First-principles data

r2SCAN+rVV10 run on coherent Ta film on TiN(111) whose next N plane is entirely O, 1 monolayer (remark: an idealized termination) finished: work function = 4.86 eV, shortest distance from the first layer to substrate O = 1.96 Å, Bader charge per atom of the first layer = 0.46 e, magnitude of the top layer's Hirshfeld spin moment per atom = 0.22 μB, top layer's d-band centre relative to the Fermi level = 1.01 eV
r2SCAN+rVV10 run on Mo (110), bare, inhibitor layer of hexamethyldisilazane (bound by SiMe3(NHSiMe3) → SiC3H10N* + SiC3H9*), 1.54 nm² cell, 0.7 molecules per nm² finished: work function = 3.80 eV
rev-vdW-DF2 run on Cp/Rh(211), 1.07 nm² cell (remark: a forced packing, past saturation) finished: work function (4.7 per nm²) = 4.31 eV, mean Bader charge per adsorbate (4.7 per nm²) = -0.24 e
DFT-r2SCAN run on Cu (space group Fm-3m), free-standing 0.62 nm thick (111) film, 3 atomic layers, with 9 H atoms/nm² adsorbed in an ordered layer on the top face (remark: this method missed its lab check on elements' work functions) finished: work function (mean of the top and bottom faces) = 4.83 eV
RPBE on rescaled r2SCAN geometries run on TaAs (space group I41md), free-standing 0.67 nm thick (112) film, 6 atomic layers, unlike faces with the top one Ta-terminated (remark: this method missed its lab check on elements' work functions) finished: work function (mean of the top and bottom faces) = 4.14 eV
DFT-r2SCAN run on CuAl2 (space group I4/mcm), free-standing 0.57 nm thick (110) film, 5 atomic layers, both faces Al-terminated and cut 1.35 Å above the next Al layer (remark: this method missed its lab check on elements' work functions) finished: work function = 4.48 eV
RPBE on rescaled r2SCAN geometries run on W (space group Im-3m, #229), free-standing 1.12 nm thick (110) film, 5 atomic layers (remark: this method missed its lab check on elements' work functions) finished: work function = 4.63 eV
r2SCAN+rVV10 run on one Ti atom on free-standing graphene with a single C vacancy, at 6% biaxial tension, where it lands, in a periodic sheet of 71 atoms finished: work function (on the atom's side) = 4.18 eV
rev-vdW-DF2 run on an adlayer of C6H6 on Ru(0001), 1.02 nm² cell (remark: a forced packing, past saturation) finished: work function (3.9 per nm²) = 3.52 eV, mean Bader charge per adsorbate (3.9 per nm²) = -0.57 e
rev-vdW-DF2 run on atomic N adlayer on Si-terminated tetragonal WSi2(112), 1.24 nm² cell (remark: the surface itself rearranges) finished: work function (4.8 per nm²) = 4.98 eV, mean Bader charge per adsorbate (4.8 per nm²) = -2.04 e, work function (7.2 per nm²) = 4.98 eV, mean Bader charge per adsorbate (7.2 per nm²) = -2.05 e, work function (9.6 per nm²) = 4.88 eV, mean Bader charge per adsorbate (9.6 per nm²) = -2.08 e
r2SCAN+rVV10 run on pseudomorphic Au on W(110), 1 monolayer finished: work function = 5.02 eV, shortest distance from the first layer to substrate W = 2.86 Å, Bader charge per atom of the first layer = -0.31 e, magnitude of the top layer's Hirshfeld spin moment per atom = 0.00 μB, top layer's d-band centre relative to the Fermi level = -4.30 eV
RPBE//r2SCAN+rVV10 run on initially bare Ni(100), after adsorbing 12.5 N per nm², 0.96 nm² cell (remark: a lower structure may exist; a rebuilt layer, which a real surface needn't reach; its electronic state is in doubt; r2SCAN+rVV10 missed its lab check on level shifts; the slab may be too thin) finished: work function = 4.58 eV, change in work function from the unmodified surface = -0.20 eV
rev-vdW-DF2//r2SCAN+rVV10 run on initially bare Ir(111), after adsorbing 15.7 H per nm², 0.76 nm² cell (remark: r2SCAN+rVV10 missed its lab check on level shifts) finished: work function = 5.12 eV, change in work function from the unmodified surface = -0.65 eV
r2SCAN on rescaled PBEsol geometries run on Pt (space group Fm-3m, #225), free-standing 0.74 nm diameter [110] nanowire, 8 atoms per repeat (remark: this method missed its lab check on elements' work functions) finished: work function = 5.41 eV
rev-vdW-DF2 run on an adlayer of atomic Cl on Al/Sc-terminated Al3Sc(111), 1.16 nm² cell finished: work function (0.9 per nm²) = 4.53 eV, mean Bader charge per adsorbate (0.9 per nm²) = -0.81 e, work function (3.4 per nm²) = 4.78 eV, mean Bader charge per adsorbate (3.4 per nm²) = -0.81 e, work function (5.2 per nm²) = 4.97 eV, mean Bader charge per adsorbate (5.2 per nm²) = -0.79 e
rev-vdW-DF2 run on layer of H(ads) on Si-terminated C49-TiSi2(021) (axis convention a < c < b), 1.36 nm² cell finished: work function (18.4 per nm²) = 4.42 eV, mean Bader charge per adsorbate (18.4 per nm²) = -0.60 e
rev-vdW-DF2 run on PF3 overlayer on CoSi2(110) with both Co and Si exposed, 1.21 nm² cell finished: work function (0.8 per nm²) = 5.26 eV, mean Bader charge per adsorbate (0.8 per nm²) = -0.07 e, work function (1.6 per nm²) = 5.40 eV, mean Bader charge per adsorbate (1.6 per nm²) = -0.06 e, work function (2.5 per nm²) = 5.49 eV, mean Bader charge per adsorbate (2.5 per nm²) = -0.06 e
PBEsol on rescaled r2SCAN geometries run on TaN (space group P-6m2, #187), free-standing 0.73 nm diameter [10-10] nanowire, 20 atoms per repeat, as Ta10N10 (remark: this method missed its lab check on elements' work functions; counted from a Fermi level inside its gap) finished: work function = 4.04 eV
r2SCAN+rVV10 run on pseudomorphic Re/Os(0001), 2 monolayers finished: work function = 5.19 eV, shortest distance from the first layer to substrate Os = 2.73 Å, Bader charge per atom of the first layer = 0.20 e, magnitude of the top layer's Hirshfeld spin moment per atom = 0.00 μB, top layer's d-band centre relative to the Fermi level = -0.51 eV
rev-vdW-DF2 run on adlayer of CH3 on the Al-terminated (100) surface of RuAl, 1.07 nm² cell (remark: at best metastable in rev-vdW-DF2; a forced packing, past saturation) finished: work function (13.0 per nm²) = 4.73 eV, mean Bader charge per adsorbate (13.0 per nm²) = -0.68 e
PBEsol on rescaled r2SCAN geometries run on Al (space group Fm-3m), free-standing 1.15 nm thick (111) film, 5 atomic layers, with 7.3 N atoms/nm² adsorbed in an ordered layer on the top face (remark: this method missed its lab check on elements' work functions) finished: work function (mean of the top and bottom faces) = 3.78 eV
r2SCAN+rVV10 run on pseudomorphic Mo on Re(0001), 1 monolayer finished: work function = 5.15 eV, shortest distance from the first layer to substrate Re = 2.76 Å, Bader charge per atom of the first layer = 0.13 e, magnitude of the top layer's Hirshfeld spin moment per atom = 0.00 μB, top layer's d-band centre relative to the Fermi level = 0.09 eV
RPBE on rescaled r2SCAN geometries run on PtSi (space group Pnma, #62), free-standing 0.84 nm thick (100) film, 12 atomic layers, both faces Si-terminated and cut 0.96 Å above the next Pt layer (remark: this method missed its lab check on elements' work functions) finished: work function = 4.80 eV
DFT-r2SCAN run on Mo3Si (space group Pm-3n, #223), free-standing 0.43 nm thick (110) film, 5 atomic layers, both faces Si-terminated (remark: this method missed its lab check on elements' work functions) finished: work function = 4.61 eV
rev-vdW-DF2 run on Si adatom overlayer on Co/Si-terminated CoSi(100), 1.17 nm² cell (remark: lies above a mixture of thinner and denser layers in rev-vdW-DF2) finished: work function (5.1 per nm²) = 4.78 eV, mean Bader charge per adsorbate (5.1 per nm²) = 0.12 e, work function (7.7 per nm²) = 4.73 eV, mean Bader charge per adsorbate (7.7 per nm²) = 0.11 e, work function (10.2 per nm²) = 4.56 eV, mean Bader charge per adsorbate (10.2 per nm²) = 0.10 e
r2SCAN on rescaled PBEsol geometries run on Co (space group Fm-3m, #225), free-standing 1.8 nm thick (111) film, 9 atomic layers (remark: this method missed its lab check on elements' work functions) finished: work function = 5.08 eV
rev-vdW-DF2 run on an adlayer of CH3 on Hf/N-terminated HfN(100), 1.03 nm² cell (remark: the surface itself rearranges; a forced packing, past saturation; the program warned about an electronic state) finished: work function (12.7 per nm²) = 4.40 eV, mean Bader charge per adsorbate (12.7 per nm²) = -0.46 e
RPBE on rescaled r2SCAN geometries run on IrAl (space group Pm-3m, #221), free-standing 0.64 nm thick (110) film, 3 atomic layers, with 7.9 H atoms/nm² adsorbed in an ordered layer on the top face (remark: this method missed its lab check on elements' work functions) finished: work function (mean of the top and bottom faces) = 5.01 eV
r2SCAN+rVV10 run on pseudomorphic Ta/Mo(100), 1 monolayer (remark: the slab's magnetism may be an artefact) finished: work function = 4.22 eV, shortest distance from the first layer to substrate Mo = 2.69 Å, Bader charge per atom of the first layer = 0.26 e, magnitude of the top layer's Hirshfeld spin moment per atom = 0.07 μB, top layer's d-band centre relative to the Fermi level = 0.68 eV
r2SCAN+rVV10 run on Rh adatom on free-standing graphene with a divacancy having 4 edge C atoms substituted by O, where it lands, in a periodic sheet of 70 atoms finished: work function (on the atom's side) = 3.78 eV
r2SCAN+rVV10 run on F/NiSi(010) (coverage 10.6 atoms nm⁻², clean starting surface, Pnma cell with b shortest), 1.13 nm² cell (remark: a rebuilt layer, which a real surface needn't reach; the starting surface has a lower form) finished: work function = 6.41 eV, change in work function from the unmodified surface = 1.62 eV
r2SCAN+rVV10 run on pseudomorphic V on TiN(111), with a full layer of O in the places of the next N, 3 monolayers (remark: an idealized termination) finished: work function = 3.74 eV, shortest distance from the first layer to substrate O = 2.09 Å, Bader charge per atom of the first layer = 0.66 e, magnitude of the top layer's Hirshfeld spin moment per atom = 2.58 μB, top layer's d-band centre relative to the Fermi level = 0.87 eV